With DFT-r2SCAN, we obtain for CsCl-type AlRu an average linear thermal expansion coefficient at 100 K of 3.8 10⁻⁶/K, an average linear thermal expansion coefficient at 200 K of 6.8 10⁻⁶/K, an average linear thermal expansion coefficient at room temperature of 7.9 10⁻⁶/K, an average linear thermal expansion coefficient at 400 K of 8.3 10⁻⁶/K, an average linear thermal expansion coefficient at 500 K of 8.6 10⁻⁶/K and an average linear thermal expansion coefficient at 700 K of 8.9 10⁻⁶/K. Calculations on Mn3B4 (space group Immm, orthorhombic) with DFT-r2SCAN yield an average linear thermal expansion coefficient at 100 K of 2.1 10⁻⁶/K, an average linear thermal expansion coefficient at 200 K of 5.4 10⁻⁶/K, an average linear thermal expansion coefficient at room temperature of 7.3 10⁻⁶/K, an average linear thermal expansion coefficient at 400 K of 8.4 10⁻⁶/K, an average linear thermal expansion coefficient at 500 K of 9.1 10⁻⁶/K and an average linear thermal expansion coefficient at 700 K of 9.7 10⁻⁶/K. With DFT-r2SCAN, we obtain for VMgCuO4 (space group Cmcm, orthorhombic) an average linear thermal expansion coefficient at 1000 K of 15.1 10⁻⁶/K. With r2SCAN+U, we obtain for V2Co3O8 (space group Cmc21, orthorhombic) an average linear thermal expansion coefficient at 1000 K of 9.5 10⁻⁶/K and an average linear thermal expansion coefficient at 1300 K of 9.6 10⁻⁶/K. With DFT-r2SCAN, we obtain for Ca5Ga2N4 (space group Cmce) an average linear thermal expansion coefficient at 1000 K of 12.5 10⁻⁶/K and an average linear thermal expansion coefficient at 1300 K of 12.6 10⁻⁶/K. With DFT-r2SCAN, we obtain for Ca2Ga2O5 (space group Ima2) an average linear thermal expansion coefficient at 100 K of 4.8 10⁻⁶/K, an average linear thermal expansion coefficient at 200 K of 8.7 10⁻⁶/K, an average linear thermal expansion coefficient at room temperature of 10.5 10⁻⁶/K, an average linear thermal expansion coefficient at 400 K of 11.3 10⁻⁶/K, an average linear thermal expansion coefficient at 500 K of 11.8 10⁻⁶/K and an average linear thermal expansion coefficient at 700 K of 12.3 10⁻⁶/K. Calculations on benitoite-type BaSi4O9 with DFT-r2SCAN yield an average linear thermal expansion coefficient at 100 K of 1.0 10⁻⁶/K, an average linear thermal expansion coefficient at 200 K of 2.1 10⁻⁶/K, an average linear thermal expansion coefficient at room temperature of 3.0 10⁻⁶/K, an average linear thermal expansion coefficient at 400 K of 3.7 10⁻⁶/K, an average linear thermal expansion coefficient at 500 K of 4.1 10⁻⁶/K and an average linear thermal expansion coefficient at 700 K of 4.6 10⁻⁶/K. With r2SCAN+rVV10, we obtain for GaAlSb2 (space group P-4m2) an average linear thermal expansion coefficient at 1000 K of 6.1 10⁻⁶/K and an average linear thermal expansion coefficient at 1300 K of 6.1 10⁻⁶/K. With DFT-r2SCAN, we obtain for Nb4CrS8 (space group P63/mmc, hexagonal) an average linear thermal expansion coefficient at 100 K of 4.0 10⁻⁶/K, an average linear thermal expansion coefficient at 200 K of 7.6 10⁻⁶/K, an average linear thermal expansion coefficient at room temperature of 8.9 10⁻⁶/K, an average linear thermal expansion coefficient at 400 K of 9.5 10⁻⁶/K, an average linear thermal expansion coefficient at 500 K of 9.8 10⁻⁶/K and an average linear thermal expansion coefficient at 700 K of 10.1 10⁻⁶/K. Calculations on AlZr3N (space group Cmcm, orthorhombic) with DFT-r2SCAN yield an average linear thermal expansion coefficient at 100 K of 3.4 10⁻⁶/K, an average linear thermal expansion coefficient at 200 K of 5.8 10⁻⁶/K, an average linear thermal expansion coefficient at room temperature of 6.7 10⁻⁶/K, an average linear thermal expansion coefficient at 400 K of 7.2 10⁻⁶/K, an average linear thermal expansion coefficient at 500 K of 7.4 10⁻⁶/K and an average linear thermal expansion coefficient at 700 K of 7.5 10⁻⁶/K. Calculations on GaFeCo2 (space group Fm-3m, cubic) with DFT-r2SCAN yield an average linear thermal expansion coefficient at 1000 K of 12.3 10⁻⁶/K and an average linear thermal expansion coefficient at 1300 K of 12.7 10⁻⁶/K. With r2SCAN+rVV10, we obtain for Cd3MgTe4 (space group P-43m, cubic) an average linear thermal expansion coefficient at 1000 K of 5.2 10⁻⁶/K and an average linear thermal expansion coefficient at 1300 K of 5.2 10⁻⁶/K. In the lab, Al5Y3O12 (Ia-3d) shows a linear thermal expansion coefficient of 6.9 10⁻⁶/K (garnet, single crystal). Calculations on YAG (Al5Y3O12) with DFT-r2SCAN yield an average linear thermal expansion coefficient at 100 K of 2.2 10⁻⁶/K, an average linear thermal expansion coefficient at 200 K of 4.9 10⁻⁶/K, an average linear thermal expansion coefficient at room temperature of 6.5 10⁻⁶/K, an average linear thermal expansion coefficient at 400 K of 7.4 10⁻⁶/K, an average linear thermal expansion coefficient at 500 K of 7.9 10⁻⁶/K and an average linear thermal expansion coefficient at 700 K of 8.4 10⁻⁶/K. With DFT-r2SCAN, we obtain for wolframite-type WMgO4 (space group P2/c, monoclinic) an average linear thermal expansion coefficient at 1000 K of 9.6 10⁻⁶/K and an average linear thermal expansion coefficient at 1300 K of 9.7 10⁻⁶/K. With DFT-r2SCAN, we obtain for alpha-AgGaO2 (space group R-3m) an average linear thermal expansion coefficient at 100 K of 3.3 10⁻⁶/K, an average linear thermal expansion coefficient at 200 K of 6.4 10⁻⁶/K, an average linear thermal expansion coefficient at room temperature of 8.0 10⁻⁶/K, an average linear thermal expansion coefficient at 400 K of 8.8 10⁻⁶/K, an average linear thermal expansion coefficient at 500 K of 9.2 10⁻⁶/K and an average linear thermal expansion coefficient at 700 K of 9.7 10⁻⁶/K. Calculations on WC-type NbN (space group P-6m2) with DFT-r2SCAN yield an average linear thermal expansion coefficient at 1000 K of 5.9 10⁻⁶/K and an average linear thermal expansion coefficient at 1300 K of 6.0 10⁻⁶/K. With DFT-r2SCAN, we obtain for Bi2Ca4O9 (space group P-3c1, trigonal) an average linear thermal expansion coefficient at 1000 K of 10.3 10⁻⁶/K and an average linear thermal expansion coefficient at 1300 K of 10.4 10⁻⁶/K. With r2SCAN+U, we obtain for Mn3V2O8 (space group Cmce) an average linear thermal expansion coefficient at 100 K of 3.8 10⁻⁶/K, an average linear thermal expansion coefficient at 200 K of 6.9 10⁻⁶/K, an average linear thermal expansion coefficient at room temperature of 8.2 10⁻⁶/K, an average linear thermal expansion coefficient at 400 K of 8.8 10⁻⁶/K, an average linear thermal expansion coefficient at 500 K of 9.2 10⁻⁶/K and an average linear thermal expansion coefficient at 700 K of 9.5 10⁻⁶/K. With DFT-r2SCAN, we obtain for rhombohedral AlF3 an average linear thermal expansion coefficient at 100 K of 8.6 10⁻⁶/K, an average linear thermal expansion coefficient at 200 K of 15.6 10⁻⁶/K, an average linear thermal expansion coefficient at room temperature of 18.8 10⁻⁶/K, an average linear thermal expansion coefficient at 400 K of 20.0 10⁻⁶/K, an average linear thermal expansion coefficient at 500 K of 21.0 10⁻⁶/K and an average linear thermal expansion coefficient at 700 K of 22.0 10⁻⁶/K. Experiment gives ZnTe (F-43m) a linear thermal expansion coefficient of 8.3 10⁻⁶/K. With r2SCAN+rVV10, we obtain for ZnTe an average linear thermal expansion coefficient at 100 K of 5.0 10⁻⁶/K, an average linear thermal expansion coefficient at 200 K of 7.6 10⁻⁶/K, an average linear thermal expansion coefficient at room temperature of 8.2 10⁻⁶/K, an average linear thermal expansion coefficient at 400 K of 8.4 10⁻⁶/K, an average linear thermal expansion coefficient at 500 K of 8.5 10⁻⁶/K and an average linear thermal expansion coefficient at 700 K of 8.6 10⁻⁶/K. Experimentally, FeS (phase not stated) has a linear thermal expansion coefficient of 22.1 10⁻⁶/K (293 to 1273 K). Calculations on mackinawite (FeS) (space group P4/nmm) with r2SCAN+rVV10 yield an average linear thermal expansion coefficient at 100 K of 8.0 10⁻⁶/K, an average linear thermal expansion coefficient at 200 K of 11.7 10⁻⁶/K, an average linear thermal expansion coefficient at room temperature of 12.9 10⁻⁶/K, an average linear thermal expansion coefficient at 400 K of 13.5 10⁻⁶/K, an average linear thermal expansion coefficient at 500 K of 13.7 10⁻⁶/K and an average linear thermal expansion coefficient at 700 K of 14.0 10⁻⁶/K. Calculations on Sr6GaN5 (space group P63/mcm) with DFT-r2SCAN yield an average linear thermal expansion coefficient at 100 K of 7.5 10⁻⁶/K, an average linear thermal expansion coefficient at 200 K of 10.9 10⁻⁶/K, an average linear thermal expansion coefficient at room temperature of 12.1 10⁻⁶/K, an average linear thermal expansion coefficient at 400 K of 12.7 10⁻⁶/K, an average linear thermal expansion coefficient at 500 K of 13.0 10⁻⁶/K and an average linear thermal expansion coefficient at 700 K of 13.2 10⁻⁶/K. With r2SCAN+U, we obtain for Mn3Ca2O8 (space group C2/m, monoclinic) an average linear thermal expansion coefficient at 100 K of 1.7 10⁻⁶/K, an average linear thermal expansion coefficient at 200 K of 4.8 10⁻⁶/K, an average linear thermal expansion coefficient at room temperature of 6.6 10⁻⁶/K, an average linear thermal expansion coefficient at 400 K of 7.6 10⁻⁶/K, an average linear thermal expansion coefficient at 500 K of 8.1 10⁻⁶/K and an average linear thermal expansion coefficient at 700 K of 8.6 10⁻⁶/K. In experiments on CaZrO3 (Pnma), the linear thermal expansion coefficient is 10.4 10⁻⁶/K. With DFT-r2SCAN, we obtain for orthorhombic CaZrO3 (space group Pnma) an average linear thermal expansion coefficient at 100 K of 3.6 10⁻⁶/K, an average linear thermal expansion coefficient at 200 K of 6.9 10⁻⁶/K, an average linear thermal expansion coefficient at room temperature of 8.4 10⁻⁶/K, an average linear thermal expansion coefficient at 400 K of 9.1 10⁻⁶/K, an average linear thermal expansion coefficient at 500 K of 9.5 10⁻⁶/K and an average linear thermal expansion coefficient at 700 K of 9.8 10⁻⁶/K. Calculations on Ta7YO19 (space group P-6c2, hexagonal) with DFT-r2SCAN yield an average linear thermal expansion coefficient at 1000 K of 7.3 10⁻⁶/K and an average linear thermal expansion coefficient at 1300 K of 7.4 10⁻⁶/K. With DFT-r2SCAN, we obtain for MgCN2 (space group R-3m, rhombohedral) an average linear thermal expansion coefficient at 100 K of 3.6 10⁻⁶/K, an average linear thermal expansion coefficient at 200 K of 9.1 10⁻⁶/K, an average linear thermal expansion coefficient at room temperature of 11.2 10⁻⁶/K, an average linear thermal expansion coefficient at 400 K of 12.1 10⁻⁶/K, an average linear thermal expansion coefficient at 500 K of 12.6 10⁻⁶/K and an average linear thermal expansion coefficient at 700 K of 13.2 10⁻⁶/K. With DFT-r2SCAN, we obtain for Co2CaSi2 (space group I4/mmm, tetragonal) an average linear thermal expansion coefficient at 1000 K of 11.3 10⁻⁶/K and an average linear thermal expansion coefficient at 1300 K of 11.4 10⁻⁶/K. Calculations on FeY2C4 (space group Ibam, orthorhombic) with DFT-r2SCAN yield an average linear thermal expansion coefficient at 100 K of 2.9 10⁻⁶/K, an average linear thermal expansion coefficient at 200 K of 5.6 10⁻⁶/K, an average linear thermal expansion coefficient at room temperature of 7.1 10⁻⁶/K, an average linear thermal expansion coefficient at 400 K of 7.8 10⁻⁶/K, an average linear thermal expansion coefficient at 500 K of 8.2 10⁻⁶/K and an average linear thermal expansion coefficient at 700 K of 8.6 10⁻⁶/K. With r2SCAN+U, we obtain for tapiolite Ta2FeO6 an average linear thermal expansion coefficient at 100 K of 2.1 10⁻⁶/K, an average linear thermal expansion coefficient at 200 K of 3.9 10⁻⁶/K, an average linear thermal expansion coefficient at room temperature of 5.0 10⁻⁶/K, an average linear thermal expansion coefficient at 400 K of 5.6 10⁻⁶/K, an average linear thermal expansion coefficient at 500 K of 6.0 10⁻⁶/K and an average linear thermal expansion coefficient at 700 K of 6.3 10⁻⁶/K. With DFT-r2SCAN, we obtain for La3Ta2N6 (space group I4/mmm) an average linear thermal expansion coefficient at 100 K of 5.3 10⁻⁶/K, an average linear thermal expansion coefficient at 200 K of 7.2 10⁻⁶/K, an average linear thermal expansion coefficient at room temperature of 8.1 10⁻⁶/K, an average linear thermal expansion coefficient at 400 K of 8.6 10⁻⁶/K, an average linear thermal expansion coefficient at 500 K of 8.8 10⁻⁶/K and an average linear thermal expansion coefficient at 700 K of 9.1 10⁻⁶/K. With DFT-r2SCAN, we obtain for ZnBa2TeO6 (space group Fm-3m, cubic) an average linear thermal expansion coefficient at 1000 K of 14.8 10⁻⁶/K. Calculations on Ir2CaGe2 (space group I4/mmm, tetragonal) with DFT-r2SCAN yield an average linear thermal expansion coefficient at 100 K of 6.4 10⁻⁶/K, an average linear thermal expansion coefficient at 200 K of 8.9 10⁻⁶/K, an average linear thermal expansion coefficient at room temperature of 9.5 10⁻⁶/K, an average linear thermal expansion coefficient at 400 K of 9.7 10⁻⁶/K, an average linear thermal expansion coefficient at 500 K of 9.8 10⁻⁶/K and an average linear thermal expansion coefficient at 700 K of 9.9 10⁻⁶/K.